{"compound": "beta-MoNi4", "system": "+1.5% biaxial strain in the (001) plane", "method": "HISS", "density of states within about 0.2 eV of the Fermi level [states/eV per atom]": 0.518, "energy relative to the unstrained cell [meV/atom]": 3.678, "mean in-plane stress, positive in tension [GPa]": 3.549}
{"compound": "rhombohedral germanium(IV) selenide (GeSe2)", "space_group": "R-3m", "system": "on the lattice of HfSe2", "method": "DFT-LDA", "density of states within about 0.2 eV of the Fermi level [states/eV per atom]": 0.685, "mean Fermi velocity [10⁵ m/s]": 2.911}
{"compound": "SrNiCuZn", "space_group": "R3m", "method": "r2SCAN meta-GGA", "density of states within about 0.2 eV of the Fermi level [states/eV per atom]": 0.449, "mean Fermi velocity [10⁵ m/s]": 5.247, "Drude plasma energy (mean over directions) [eV]": 4.816, "Drude plasma energy (in the basal plane) [eV]": 5.640, "resistivity times mean free path, ρλ (mean over directions) [10⁻¹⁶ Ω m²]": 14.07, "resistivity times mean free path, ρλ (in the basal plane) [10⁻¹⁶ Ω m²]": 10.59}
{"compound": "cubic AlPd", "space_group": "Pm-3m", "system": "on the lattice of PdCu", "method": "DFT (PBEsol)", "density of states within about 0.2 eV of the Fermi level [states/eV per atom]": 0.299, "mean Fermi velocity [10⁵ m/s]": 10.09, "Drude plasma energy (mean over directions) [eV]": 8.396, "resistivity times mean free path, ρλ (mean over directions) [10⁻¹⁶ Ω m²]": 7.626}
{"compound": "RhB2", "space_group": "Pmmn", "method": "r2SCAN meta-GGA", "density of states within about 0.2 eV of the Fermi level [states/eV per atom]": 0.446}
{"compound": "PtAuGa", "space_group": "P63/mmc", "method": "rev-vdW-DF2", "density of states within about 0.2 eV of the Fermi level [states/eV per atom]": 0.345}
{"compound": "BaAuIn", "space_group": "P-6m2", "method": "SG4", "density of states within about 0.2 eV of the Fermi level [states/eV per atom]": 0.628, "mean Fermi velocity [10⁵ m/s]": 5.511, "Drude plasma energy (mean over directions) [eV]": 4.605, "Drude plasma energy (in the basal plane) [eV]": 4.759, "Drude plasma energy (along c) [eV]": 4.279, "resistivity times mean free path, ρλ (mean over directions) [10⁻¹⁶ Ω m²]": 15.88}
{"compound": "orthorhombic Hf3N4Ta", "space_group": "Pmm2", "system": "+1.5% uniaxial strain along [100]", "method": "r2SCAN meta-GGA", "density of states within about 0.2 eV of the Fermi level [states/eV per atom]": 0.306, "energy relative to the unstrained cell [meV/atom]": 4.003, "uniaxial stress, positive in tension [GPa]": 7.423}
{"compound": "cubic CoIr7", "space_group": "Fm-3m", "method": "SCAN", "density of states within about 0.2 eV of the Fermi level [states/eV per atom]": 0.781, "spin polarisation near the Fermi level [%]": -1.96, "largest spin moment on one atom [μB]": 2.292}
{"compound": "Sn3S3Se2Te", "space_group": "P3m1", "system": "on the lattice of Zr3S3Se2Te", "method": "vdW-DF3-opt2", "density of states within about 0.2 eV of the Fermi level [states/eV per atom]": 0.255}
{"compound": "orthorhombic BCa2Co2Si", "space_group": "Immm", "system": "-1% biaxial strain in the (100) plane", "method": "DFT-LDA", "density of states within about 0.2 eV of the Fermi level [states/eV per atom]": 0.475, "energy relative to the unstrained cell [meV/atom]": 1.582, "mean in-plane stress, positive in tension [GPa]": -1.530}
{"compound": "tetragonal GaLu3Zn2", "space_group": "P4/mmm", "method": "HSE06 hybrid DFT", "density of states within about 0.2 eV of the Fermi level [states/eV per atom]": 0.466}
{"compound": "rhombohedral GeMoO2", "space_group": "R-3m", "method": "DFT-LDA", "remark": "doubtful", "density of states within about 0.2 eV of the Fermi level [states/eV per atom]": 0.337}
{"compound": "trigonal Co2CuTi3", "space_group": "P-3m1", "method": "MS1", "density of states within about 0.2 eV of the Fermi level [states/eV per atom]": 0.563, "spin polarisation near the Fermi level [%]": 23.82, "largest spin moment on one atom [μB]": 1.478}
{"compound": "trigonal S5SeTaZr2", "space_group": "P3m1", "method": "DFT (PBEsol)", "density of states within about 0.2 eV of the Fermi level [states/eV per atom]": 0.470}
{"compound": "hexagonal Cu3O", "space_group": "P6322", "system": "on the lattice of Cu3N", "method": "LDA (VWN)", "density of states within about 0.2 eV of the Fermi level [states/eV per atom]": 0.194}
{"compound": "orthorhombic Si2Ta3Ti", "space_group": "Fmm2", "method": "TPSS", "density of states within about 0.2 eV of the Fermi level [states/eV per atom]": 0.608}
{"compound": "ScNbAs", "space_group": "P4/nmm", "method": "optB88-vdW", "density of states within about 0.2 eV of the Fermi level [states/eV per atom]": 0.618}
{"compound": "Pd3AuInSn", "space_group": "P3m1", "method": "N12", "density of states within about 0.2 eV of the Fermi level [states/eV per atom]": 0.411}
{"compound": "cubic AlO3Sr", "space_group": "Pm-3m", "system": "+3% shear strain between [110] and [001]", "method": "WC", "density of states within about 0.2 eV of the Fermi level [states/eV per atom]": 0.740, "energy relative to the unstrained cell [meV/atom]": 2.286, "shear stress [GPa]": 2.300}
{"compound": "rhombohedral CZr3", "space_group": "R-3c", "method": "SG4", "density of states within about 0.2 eV of the Fermi level [states/eV per atom]": 0.874}
{"compound": "rhombohedral Co2Ge2Ni", "space_group": "R3m", "system": "at 8 GPa", "method": "DFT (PBEsol)", "density of states within about 0.2 eV of the Fermi level [states/eV per atom]": 0.482}
{"compound": "HfNbPtSe6", "space_group": "P3m1", "method": "r2SCAN meta-GGA", "density of states within about 0.2 eV of the Fermi level [states/eV per atom]": 0.288}
{"compound": "hexagonal Al3IrY3Zn2", "space_group": "P-62m", "method": "SCAN", "density of states within about 0.2 eV of the Fermi level [states/eV per atom]": 0.829}